First-principles data

ordered LuAs₀.₁₂₅P₀.₃₇₅Sb₀.₅ in I4/mmm, no. 139 by HSE06 hybrid DFT (remark: doubtful: it includes the strain energy of another functional's geometry) → heat of formation -1.38 eV atom⁻¹